hybrid DFT (HSE06) predicts that HgCd5S3Se3 (space group Cm, No. 8) has a theoretical band gap of 1.5 eV.
DFT-PBEsol gives the (110) surface of Zr2NbPd (space group P4/mmm) (7.1 Å film) a surface energy of 2.1 J/m2.
r2SCAN+rVV10 gives a two-dimensional structure of InAuTe2 (space group Pccm, No. 49) (1 layer) an ionization potential of 5.8 eV.
r2SCAN+D3(BJ)-ATM predicts that a (0 1 0)-oriented ordered In0.5Ga0.5S surface (space group P21/m, No. 11) (11.0 Å film) has a theoretical smallest direct gap of 1.742 eV.
DFT (r2SCAN) predicts that a (10-10)-oriented SrBa2S3 surface (space group P-3m1, No. 164) (15.2 Å film) has a surface energy of 1.0 J/m2.
r2SCAN+D3(BJ)-ATM gives a (1 1 0)-oriented ordered Cd0.75Hg0.25O surface (space group Pmn21, No. 31) (9.6 Å film) a theoretical smallest direct gap of 0.745 eV.
vdW-DF2 predicts that AlCuPd2 (space group I4/mmm, No. 139) has a density of states within about 0.2 eV of the Fermi level of 0.243 states/eV per atom and a mean Fermi velocity of 9.958 10⁵ m/s.
MS-PBEl predicts that a (1 0 0)-oriented Ti3B4 surface (space group Immm, No. 71) (7.6 Å film) has a work function of 3.8 eV.
hybrid DFT (HSE06) predicts that the neutral As_P defect (site 1 of 2) in Ga5In3P2As6 (space group P1, No. 1) (32-atom cell) has a theoretical widest gap near the Fermi level of 0.828 eV and a theoretical gap between filled and empty levels of 0.828 eV.
DFT (r2SCAN) predicts that the Cd_Ag defect in Al4Ga3AgSr2 (space group P-4m2, No. 115) (1 in 4) has a density of states within about 0.4 eV of the Fermi level of 0.238 states/eV per atom.
PET-MAD-S 1.6 (machine-learned potential) predicts that Hg4CdZn2STe6 (space group Cm, No. 8) has a shear modulus (Hill average) of 16.10 GPa, a Young's modulus (Hill average) of 42.89 GPa, a highest zone-centre vibration of the computed cell of 242.9 cm⁻¹, an energy of mixing from Cd3Hg4STe6 and Zn3Hg4STe6 in the Cm structure of 6.243 meV/atom, a Poisson's ratio (Hill average) of 0.332 and a longitudinal speed of sound in a polycrystal of 3.049 km/s.
DFT (r2SCAN) predicts that Co4Ir3 (space group R3m, No. 160) has a density of states within about 0.4 eV of the Fermi level of 1.018 states/eV per atom, a spin polarisation near the Fermi level of -39.01 % and a largest spin moment on one atom of 1.992 μB.